DFT results

According to ωB97M-V//r2SCAN+rVV10, the reaction C5H9O2* + H* → tBuCOOH at a full inhibitor layer of pivalic acid (bound by tBuCOOH + OH* → C5H9O2* + H2O; 0.7 per nm²) on methylated a-SiO$_{2}$ (SiOCH model) with 2.8 Si-CH$_{3}$ and 1.4 OH per nm² (supercell area of 1.45 nm²) (remark: r2SCAN+rVV10 missed its lab check on layers' densities and losses; a lower path may exist; one patch of a glass that a learned potential made; the products lie above the transition state; the saddle may be that of another motion; the slab may have a lower form) has an activation energy (E$_{act}$) of 0.91 eV.
At the rev-vdW-DF2//r2SCAN+rVV10 level, the reaction H* + H* → H2(g) (recombinative desorption) at the two atoms of the upper terrace's last dimer (Ge-H and Ge-H) on 2×1-reconstructed Si(001) with rebonded SB steps and no spectator adsorbates (surface supercell of 4.73 nm²) (remark: r2SCAN+rVV10 missed its lab check on barriers; the steps were kept buckled, though a level form with spins is lower in some methods) shows a forward reaction barrier, E$_{a}$,fwd of 1.63 eV.
According to rev-vdW-DF2//r2SCAN+rVV10, the etch step (*Si)2(*SiH)SiF + H2O(g) → (*Si)(*SiH)SiF(OH) + *SiH (H2O breaking the Si-Si back bond) on Si(100)-(2×1) passivated with one H per dimer atom (two per dimer) (cell area 1.18 nm²) (remark: r2SCAN+rVV10 missed its lab check on barriers) has an E$_{a}$ from the adsorbed state of 1.37 eV, a TS energy relative to separated reactants of 1.07 eV, a reverse reaction barrier of 1.41 eV and an overall activation energy, taken as the largest climb from any state to a later one of 1.37 eV.
At the rev-vdW-DF2//r2SCAN+rVV10 level, the reaction HfCp(NMe2)3 → Hf(C5H5)(NMe2)2* + NMe2* (dissociative adsorption) on bare ($\bar{1}$11) surface of monoclinic HfO$_{2}$ (surface supercell of 1.31 nm²) (remark: r2SCAN+rVV10 missed its lab check on barriers; a higher saddle may lie on the way; a more strongly bound state lies off this path; the saddle covers only a later part of the step; the saddle may be that of another motion) shows an E$_{a}$ from the adsorbed state of 0.72 eV and an overall reaction barrier, maximum energy rise from any state to a subsequent state of 0.72 eV.